When Ti on Zr's site next to Y on Zr's site in monoclinic ZrO2 (P21/c) (charge 0, spin 1/2, about C1 symmetry, nucleus: O with 3 Zr at 2.05 to 2.17 Å, 2.7 Å from the atom with the most spin) is calculated with DD-PBE0 on HSE06 geometries (remark: a lower, rearranged state exists), the isotropic hyperfine parameter a for ¹⁷O is -4.78 MHz, the anisotropic part b of the ¹⁷O hyperfine interaction (A∥ = a_iso + 2b) is -6.63 MHz, the ¹⁷O quadrupole coupling constant is -0.50 MHz and the net unpaired spin inside the atomic Voronoi polyhedron is 0.037 electrons. We ran DD-PBE0 on HSE06 geometries on interstitial N in bixbyite In2O3 (Ia-3) (charge +2, spin 1/2, about C1 symmetry, nucleus: O with 1 N at 1.34 Å and 2 In at 2.27 to 2.32 Å, 1.34 Å from the atom with the most spin) and found that its isotropic hyperfine parameter a for ¹⁷O is -16.8 MHz, its anisotropic part b of the ¹⁷O hyperfine interaction (A∥ = a_iso + 2b) is -28.1 MHz, its ¹⁷O quadrupole coupling constant is -11.3 MHz and its net unpaired spin inside the atomic Voronoi polyhedron is 0.154 electrons. When the Zr–Cu complex (Zr_Hf–Cu_i) in monoclinic hafnium oxide (#14) (charge 0, spin 1/2, about C1 symmetry, nucleus: O with 3 Hf at 2.10 to 2.29 Å, 1 Cu at 2.19 Å and 1 Zr at 2.24 Å, 2.24 Å from the atom with the most spin) is calculated with DD-PBE0 on HSE06 geometries (remark: this charge is never the stable one), the isotropic hyperfine parameter a for ¹⁷O is -40.8 MHz, the anisotropic part b of the ¹⁷O hyperfine interaction (A∥ = a_iso + 2b) is -10.1 MHz, the ¹⁷O quadrupole coupling constant is 1.29 MHz and the net unpaired spin inside the atomic Voronoi polyhedron is 0.072 electrons. When Hg substituting for Al (Hg_Al) in α-alumina (#167) (charge 0, spin 1/2, about C1 symmetry, nucleus: O with 3 Al at 1.83 to 1.96 Å and 1 Hg at 2.28 Å, 2.69 Å from the atom with the most spin) is calculated with DD-PBE0 on HSE06 geometries, the isotropic hyperfine parameter a for ¹⁷O is -15.7 MHz, the anisotropic part b of the ¹⁷O hyperfine interaction (A∥ = a_iso + 2b) is -14.7 MHz, the ¹⁷O quadrupole coupling constant is 1.94 MHz and the net unpaired spin inside the atomic Voronoi polyhedron is 0.080 electrons. When P on Si's site next to Ti on Hf's site in HfSiO4 (I41/amd) (charge -1, spin 1, about Cs symmetry, nucleus: O with 1 Si at 1.61 Å, 1 Hf at 2.13 Å and 1 Ti at 2.22 Å, 2.22 Å from the atom with the most spin) is calculated with PBEsol on HSE06 geometries, the isotropic hyperfine parameter a for ¹⁷O is 4.61 MHz, the anisotropic part b of the ¹⁷O hyperfine interaction (A∥ = a_iso + 2b) is 0.10 MHz, the ¹⁷O quadrupole coupling constant is -2.65 MHz and the net unpaired spin inside the atomic Voronoi polyhedron is 0.033 electrons. When W substituting for Hf (W_Hf) in HZO (HfZrO4) (#7) (polar orthorhombic phase, Hf and Zr in alternate (001) planes, charge +1, spin 1/2, about C1 symmetry, nucleus: O with 1 W at 2.00 Å, 2 Zr at 2.16 to 2.27 Å and 1 Hf at 2.37 Å, 2.0 Å from the atom with the most spin) is calculated with HSE06, the isotropic hyperfine parameter a for ¹⁷O is 2.01 MHz, the anisotropic part b of the ¹⁷O hyperfine interaction (A∥ = a_iso + 2b) is -4.25 MHz, the ¹⁷O quadrupole coupling constant is -2.77 MHz, the asymmetry of the EFG tensor is 0.83, the net unpaired spin inside the atomic Voronoi polyhedron is 0.025 electrons and the Np↑ − Np↓ in the atom's PAW sphere is 0.002 electrons. When the Hf–Sn complex (Hf_Si–Sn_Si) in low quartz (silica) (charge +1, spin 1/2, about C1 symmetry, nucleus: O with 1 Si at 1.62 Å and 1 Hf at 1.92 Å, 2.56 Å from the atom with the most spin) is calculated with DD-PBE0 on HSE06 geometries, the isotropic hyperfine parameter a for ¹⁷O is -14.4 MHz, the anisotropic part b of the ¹⁷O hyperfine interaction (A∥ = a_iso + 2b) is -5.48 MHz, the ¹⁷O quadrupole coupling constant is -2.98 MHz and the net unpaired spin inside the atomic Voronoi polyhedron is 0.028 electrons. We ran HSE06 on the Ga–In complex (Ga_Sn–In_Sn) in cassiterite (tin dioxide) (charge -1, spin 1/2, about Cs symmetry, nucleus: O with 1 Ga at 2.13 Å, 1 Sn at 2.16 Å and 1 In at 2.28 Å, with the most spin) and found that its isotropic hyperfine parameter a for ¹⁷O is -51.0 MHz, its anisotropic part b of the ¹⁷O hyperfine interaction (A∥ = a_iso + 2b) is -133 MHz, its ¹⁷O quadrupole coupling constant is -13.8 MHz, its asymmetry of the EFG tensor is 0.25, its net unpaired spin inside the atomic Voronoi polyhedron is 0.917 electrons and its PAW-sphere s spin population of the atom is 0.013 electrons.